TiN(111), with a full layer of O in the places of the next N, and H on one O in three versus amorphous Si3N4 with 4.3 NH2 and 4.3 NH per nm², initial uptake of MoF6 with no inhibitor, precursor at 10 Pa | transition-state theory on optB88-vdW//r2SCAN+rVV10 (no better than guessing on published processes) (remark: r2SCAN+rVV10 missed its lab check on sticking probabilities; first steps on ideal surfaces, not a film's selectivity; one patch of a glass that a learned potential made; the limits are for a further step that takes 1 s or no time; the slab has a lower form; this approach missed its lab check on selectivity) | lower-bound log₁₀ uptake-rate ratio, oxidised TiN/Si₃N₄, at 550 °C: 0.5 | upper limit of the common logarithm of the ratio of the uptake rate on oxidized TiN to that on Si₃N₄ at 550 °C: 1.5